Calculated properties

r2SCAN+U+rVV10 gives monoclinic CsMgVCl6 (C2, #5) an effective density of states in the valence band at 300 K of 1e+21 cm^-3, a ΔE to next VB (same spin) of 0.01 eV and an energy distance to the opposite-spin VBM of 1.01 eV.

r2SCAN meta-GGA predicts that monoclinic Ca2PdZn (P2_1/m, #11) has a second-order elastic constant C44 of 20.3 GPa, a second-order elastic constant C55 of 19.0 GPa, a second-order elastic constant C66 of 23.1 GPa, a second-order elastic constant C15 of 3.1 GPa, a second-order elastic constant C25 of 0.4 GPa and a second-order elastic constant C35 of -6.1 GPa.

r2SCAN meta-GGA predicts that tetragonal Ti2Ir3Zn (P4/mmm, #123) has an absolute value of the nuclear quadrupole coupling constant of zinc of 2.77 MHz and a highest Zn NQR frequency of 0.830 MHz.

r2SCAN meta-GGA gives orthorhombic Cr2MnRu (Pmmm, #47) an average volume per atom of 13 Å^3/atom.

r2SCAN meta-GGA predicts that monoclinic Sc2AgAuSn2 (Pm, #6) has an average net Bader charge per Sc atom of 1.61 e, an average net Bader charge per Ag atom of -1.13 e, an average net Bader charge per Au atom of -1.63 e and an average net Bader charge per Sn atom of -0.23 e.

r2SCAN meta-GGA predicts that RbGa2P5O16 (Pc) has a second-order elastic constant C11 of 97.5 GPa, a second-order elastic constant C12 of 30.1 GPa, a second-order elastic constant C13 of 29.8 GPa, a second-order elastic constant C22 of 120 GPa, a second-order elastic constant C23 of 28.5 GPa and a second-order elastic constant C33 of 117 GPa.

r2SCAN meta-GGA gives monoclinic RbOsV2O8 (C2/m, #12) a cohesion energy calculated with SO coupling of 5.50 eV atom⁻¹.

r2SCAN meta-GGA predicts that tetragonal YNiRhGa2 (I-4m2, #119) has a free-carrier plasma frequency of 4.83 eV, an RMS Fermi velocity of 5.70 ×10⁵ m/s, a resistivity–mean free path product (ρλ) of 13.0 ×10⁻¹⁶ Ω m², a lowest Drude plasma frequency of 4.03 eV, a largest principal value of ωp of 6.13 eV and a best-axis ρλ of 8.69 ×10⁻¹⁶ Ω m².

r2SCAN+rVV10 gives rhombohedral Na2ScInBr6 (R3, #146) a hole effective mass mh* in the (001) plane of 2.6 m_0 and a hole effective mass along [001] of 5.1 m_0.

r2SCAN meta-GGA gives orthorhombic BaGd2ZnO5 (Pnma, #62) an EFG tensor eigenvalue Vzz for Ba of 11.5 ×10²¹ V/m², a Ba quadrupolar asymmetry parameter ηQ of 0.09, an absolute value of the nuclear quadrupole coupling constant of barium of 65.7 MHz, a highest Ba NQR frequency of 32.9 MHz, an EFG tensor eigenvalue Vzz for Zn of 4.06 ×10²¹ V/m² and a Zn quadrupolar asymmetry parameter ηQ of 0.13.

r2SCAN+U gives trigonal MgMnTeO6 (P-31c, #163) an average volume of magnesium atoms by Bader partitioning of 5.1 Å3, an average volume of manganese atoms by Bader partitioning of 6.6 Å3, an average volume of tellurium atoms by Bader partitioning of 8.4 Å3 and an average volume of oxygen atoms by Bader partitioning of 12.8 Å3.

r2SCAN meta-GGA predicts that Ti2MoTc3 (P4/mmm) has an absolute value of the nuclear quadrupole coupling constant of molybdenum of 0.359 MHz and a highest Mo NQR frequency of 0.108 MHz.